First-principles data

Q: What does r²SCAN on HSE06 geometries give for a Zr substitutional on Ga in GaAs (charge 0, spin 1/2, about D2 symmetry, nucleus: As with 4 Ga at 2.44 to 2.46 Å, 6.2 Å from the atom with the most spin, mean of 4 alike) (remark: another electronic state than HSE06's)?
A: The quadrupole coupling constant e²qQ/h of ⁷⁵As is -3.28 MHz and the Voronoi spin population of the atom is -0.001 electrons.